crystal	symmetry	case	functional	remark	result
zinc-blende GaP	F-43m	Sn on Ga's site, charge +1, no free-carrier scattering	HSE06 (partly with r²SCAN force constants) + T-matrix and Boltzmann transport	the same calculation in r2SCAN missed its lab check on dopants that give free carriers; the defect's scattering is probably a little low	threshold defect concentration (lowering the lattice thermal conductivity at 300 K by 10%) 8.1e+18 cm⁻³; threshold defect concentration (lowering the lattice thermal conductivity at 300 K by 50%) 1.3e+20 cm⁻³
4H-carborundum	P6<sub>3</sub>mc	B at an interstitial site, 4H polytype, charge +3, no free-carrier scattering, averaged over directions	PBEsol (partly with r²SCAN force constants) + T-matrix and Boltzmann transport	the same calculation in r2SCAN missed its lab check on dopants that give free carriers; the defect's scattering is probably a little low; from a small supercell, whose images affect the defect strongly	threshold defect concentration (lowering the lattice thermal conductivity at 300 K by 10%) 1.8e+19 cm⁻³; threshold defect concentration (lowering the lattice thermal conductivity at 300 K by 50%) 5.3e+20 cm⁻³
rutile tin(IV) oxide	-	As-on-Sn substitution, charge +1, no free-carrier scattering, averaged over directions	PBEsol (partly with r²SCAN force constants) + T-matrix and Boltzmann transport	the same calculation in r2SCAN missed its lab check on dopants that give free carriers; the defect's scattering is probably a little low	threshold defect concentration (lowering the lattice thermal conductivity at 300 K by 10%) 6.5e+19 cm⁻³
diamond cubic elemental silicon	Fd-3m	substitutional Sc, charge +1, Sc relaxed off the site, no free-carrier scattering	HSE06 (partly with r²SCAN force constants) + T-matrix and Boltzmann transport	the same calculation in r2SCAN missed its lab check on dopants that give free carriers; rough, as its electronic state depends on the k-points; rough, as it relaxed to another structure than r2SCAN's; that move may be an artifact of one k-point; rough, as its distortion may be an artifact of one k-point	threshold defect concentration (lowering the lattice thermal conductivity at 300 K by 10%) 1.6e+18 cm⁻³; threshold defect concentration (lowering the lattice thermal conductivity at 300 K by 50%) 3e+19 cm⁻³
zinc blende Ge<sub>0.5</sub>Si<sub>0.5</sub>	-	Cr-on-Si substitution, ordered model, neutral, 2 unpaired electrons	r²SCAN + T-matrix and Boltzmann transport	this method missed its lab check; leaves out scattering by the defect's spin or reorientation; the real, disordered material conducts heat much less well	threshold defect concentration (lowering the lattice thermal conductivity at 300 K by 10%) 3e+18 cm⁻³; threshold defect concentration (lowering the lattice thermal conductivity at 300 K by 50%) 5.2e+19 cm⁻³
carbon	Fd-3m	substitutional Cr, neutral, 2 unpaired electrons	r²SCAN + T-matrix and Boltzmann transport	this method missed its lab check; leaves out scattering by the defect's spin or reorientation	threshold defect concentration (lowering the lattice thermal conductivity at 300 K by 10%) 1.4e+18 cm⁻³; threshold defect concentration (lowering the lattice thermal conductivity at 300 K by 50%) 2.2e+19 cm⁻³
zinc blende indium monoarsenide	F-43m	Sc-on-In substitution, neutral	PBEsol (partly with r²SCAN force constants) + T-matrix and Boltzmann transport	the same calculation in r2SCAN missed its lab check; the host's gap nearly or wholly closes in this functional	threshold defect concentration (lowering the lattice thermal conductivity at 300 K by 10%) 1e+19 cm⁻³; threshold defect concentration (lowering the lattice thermal conductivity at 300 K by 50%) 1.7e+20 cm⁻³
wurtzite gallium mononitride	-	Mg-on-Ga substitution, charge -1, no free-carrier scattering, averaged over directions	HSE06 (partly with r²SCAN force constants) + T-matrix and Boltzmann transport	the same calculation in r2SCAN missed its lab check on dopants that give free carriers; the defect's scattering is probably a little low	threshold defect concentration (lowering the lattice thermal conductivity at 300 K by 10%) 2e+19 cm⁻³; threshold defect concentration (lowering the lattice thermal conductivity at 300 K by 50%) 3.4e+20 cm⁻³
wurtzite zinc monoxide	-	Li at an interstitial site, charge +1, no free-carrier scattering, averaged over directions	PBEsol (partly with r²SCAN force constants) + T-matrix and Boltzmann transport	the same calculation in r2SCAN missed its lab check on dopants that give free carriers; the defect's scattering is probably a little low	threshold defect concentration (lowering the lattice thermal conductivity at 300 K by 10%) 3.5e+19 cm⁻³; threshold defect concentration (lowering the lattice thermal conductivity at 300 K by 50%) 5.3e+20 cm⁻³
zinc blende gallium monoarsenide	F-43m	Al at an interstitial site, charge +1, no free-carrier scattering	r²SCAN + T-matrix and Boltzmann transport	this method missed its lab check on dopants that give free carriers; the defect's scattering is probably a little low	threshold defect concentration (lowering the lattice thermal conductivity at 300 K by 10%) 7e+18 cm⁻³; threshold defect concentration (lowering the lattice thermal conductivity at 300 K by 50%) 1.2e+20 cm⁻³
α-beryllium monoxide	-	S-on-O substitution, neutral, averaged over directions	PBEsol (partly with r²SCAN force constants) + T-matrix and Boltzmann transport	the same calculation in r2SCAN missed its lab check	threshold defect concentration (lowering the lattice thermal conductivity at 300 K by 10%) 1.2e+19 cm⁻³; threshold defect concentration (lowering the lattice thermal conductivity at 300 K by 50%) 1.7e+20 cm⁻³
diamond-cubic Ge	Fd-3m	O on Ge's site, charge -2, O relaxed off the site, like an interstitial beside a vacancy, no free-carrier scattering	r²SCAN + T-matrix and Boltzmann transport	this method missed its lab check on dopants that give free carriers; rough, as its electronic state depends on the k-points; rough, as an atom is too loosely held to be harmonic; sensitive to a small gap between the defect's levels	threshold defect concentration (lowering the lattice thermal conductivity at 300 K by 10%) 2.9e+18 cm⁻³; threshold defect concentration (lowering the lattice thermal conductivity at 300 K by 50%) 5e+19 cm⁻³
B3 aluminium arsenide	-	Fe at an interstitial site, neutral, 2 unpaired electrons	r²SCAN + T-matrix and Boltzmann transport	this method missed its lab check; leaves out scattering by the defect's spin or reorientation	threshold defect concentration (lowering the lattice thermal conductivity at 300 K by 10%) 7.6e+18 cm⁻³; threshold defect concentration (lowering the lattice thermal conductivity at 300 K by 50%) 1e+20 cm⁻³
IGZO	R3m	Be-on-Ga substitution, ordered model, charge -1, no free-carrier scattering, averaged over directions	HSE06 (partly with r²SCAN force constants) + T-matrix and Boltzmann transport	the same calculation in r2SCAN missed its lab check on dopants that give free carriers; the defect's scattering is probably a little low; the real, disordered material conducts heat much less well	threshold defect concentration (lowering the lattice thermal conductivity at 300 K by 10%) 6.2e+19 cm⁻³
corundum-type gallium sesquioxide	-	In-on-Ga substitution, neutral, averaged over directions	HSE06 (partly with r²SCAN force constants) + T-matrix and Boltzmann transport	the same calculation in r2SCAN missed its lab check	threshold defect concentration (lowering the lattice thermal conductivity at 300 K by 10%) 2.7e+20 cm⁻³
α-Al2O3	R-3c	Ba on Al's site, charge -1, Ba relaxed off the site, no free-carrier scattering, averaged over directions	r²SCAN + T-matrix and Boltzmann transport	this method missed its lab check on dopants that give free carriers; the defect's scattering is probably a little low	threshold defect concentration (lowering the lattice thermal conductivity at 300 K by 10%) 1.4e+19 cm⁻³; threshold defect concentration (lowering the lattice thermal conductivity at 300 K by 50%) 2.4e+20 cm⁻³